First-principles data

crystal	symmetry	case	functional	remark	result
Ni4La2P3	I-4m2	neutral Va_P (6-fold site), 36-atom supercell, elemental reference states	r2SCAN+SOC	doubtful: it includes the strain energy of another functional's geometry	ΔEf 3.46 eV
RhRuTi2	Fm-3m	(110) face, 6.5 Å thin film	DFT (PBEsol)	-	workfunction 4.52 eV
RhNbO4	P2/c	(001) surface, 10.2 Å film	HSE06 hybrid DFT	-	ionisation energy 6.90 eV
ordered Cd0.8Mg0.2Se0.1S0.1Te0.8	P1	-	optPBE-vdW	doubtful: it includes the strain energy of another functional's geometry	heat of formation -0.58 eV atom⁻¹
Ta2Co6B	Fm-3m	C substituting for B, 1 in 4	HISS	-	net magnetic moment of the simulation cell (spin only) 13.26 μB; largest atomic spin magnetic moment 1.125 μB
Sn2AgRh2	-	(100) thin film, about 11 Å thick, orientation given in the ordered crystal's axes, with palladium in place of the outermost rhodium	r2SCAN meta-GGA	-	DOS near EF (about ±0.2 eV) 0.463 states/eV per atom
LaPb	I41/amd	(001) surface, 11.0 Å film	r2SCAN+SOC	doubtful: it includes the strain energy of another functional's geometry	surface energy per unit area 0.52 J m⁻²
Pd2Pt5Nb	I4/mmm	Ta_Nb, substitution level 1/5	r2SCAN+D3(BJ)	-	DOS near EF (about ±0.4 eV) 0.798 states/eV per atom